Computed values

According to DFT-PBEsol, IrFe2Co2Ni [P2] (1 + 1 superlattice) has a mean separation ⟨d⟩ between cobalt and its 12 closest neighbors of 2.513 angstrom and a mean separation ⟨d⟩ between iron and its 12 closest neighbors of 2.513 angstrom.
At the DFT-PBEsol level, TiCoNiAl2 [Pm] (1 + 1 superlattice) shows a mean separation ⟨d⟩ between cobalt and its 12 closest neighbors of 2.614 angstrom and a mean separation ⟨d⟩ between nickel and its 12 closest neighbors of 2.617 angstrom.
According to DFT-PBEsol, W2Co5Ir5 [Pmma] (2 + 2 superlattice) has a mean separation ⟨d⟩ between cobalt and its 12 closest neighbors of 2.583 angstrom.
At the DFT-PBEsol level, Ir4Co3Ni3 [Pmmn] (2 + 2 superlattice) shows a mean separation ⟨d⟩ between cobalt and its 12 closest neighbors of 2.557 angstrom.